Fr2PbF4 (I4/mmm) by DFT (r2SCAN) -> ΔE_f -2.7 eV per atom